DFT results

HSE06 on r²SCAN geometries gives an In atom (bonded to 5 O; to 6 O without the defect; 3.88 Å from the defect) at interstitial H (charge -1; as H on metal; nearest metals Zn at 1.7 Å, Ga at 1.7 Å, Ga at 3.1 Å, In at 3.4 Å and In at 3.4 Å) in InGaZnO4 with an amorphous structure (remark: such values missed their lab check, which had only other elements; a learned potential made the glass; usually not the lowest form at this charge; includes a lasting rearrangement of the glass) a ¹¹⁵In nuclear quadrupole coupling constant (C_Q) of -340 MHz.